DyNi4B (P6/mmm, No. 191) by DFT-PBE (remark: 4f moments left out) => magnetic moment per atom 0.00 μB per atom; vs experiment: saturation moment per atom 1.37 μB
Ag2HgO2 (P41212) by r²SCAN+rVV10 => magnetic moment per atom 0.00 μB per atom
CsCrCu3As2 (Pnma, No. 62) by r²SCAN+rVV10 => max. atomic moment 3.19 Bohr magnetons, saturation magnetization 0.00 T, absolute value of the spin polarization at E_F 0.0 %, energy change from FM to the most stable non-FM ordering -106 meV per magnetic atom
Tl2CdSnTe4 (I-42m, No. 121) by r²SCAN+rVV10 => theoretical density 7.27 g cm⁻³
Si2H3IF4 (R3m, No. 160) by r²SCAN+D4 => ΔH_f -1.73 eV per atom
PbB2O3F2 (P3, No. 143) by r²SCAN+rVV10 => volume 9.9 Å³/atom
Sr5Co2Fe2O11 (Aea2, No. 41) by r²SCAN+U => max. atomic moment 3.72 Bohr magnetons, saturation magnetization 0.00 T, energy change from FM to the most stable non-FM ordering -211 meV per magnetic atom
Li2MnAs (F-43m, No. 216) by DFT-PBE => theoretical density 4.21 g cm⁻³, E_hull (compound itself excluded from the hull) 263 meV per atom, E_coh 2.79 eV per atom, total density of states (TDOS) at E_F 0.39 per eV per atom
CsBiP2S6 (P-1, No. 2) by r²SCAN+rVV10 => magnetic moment per atom 0.00 μB per atom
CuAlPN3 (P21, No. 4) by r²SCANh => calculated minimum direct band gap 3.47 eV, theoretical density 4.51 g cm⁻³, E_hull (compound itself excluded from the hull) 43 meV per atom
RbLiCrO4 (P31c, No. 159) by r²SCAN+rVV10 => theoretical density 3.10 g cm⁻³, E_hull (compound itself excluded from the hull) -5 meV per atom, E_coh 4.69 eV per atom
KMgPO4 (potassium magnesium phosphate) (I-4, No. 82) by DFT-HSE06 => volume 15.8 Å³/atom